r2SCAN+rVV10 run on HO2Rh [R3m, no. 160] finished: ρ = 6.15 g/cm³, decomposition energy (negative if stable) = 63 meV atom⁻¹, crystal binding energy relative to isolated atoms = 4.47 eV per atom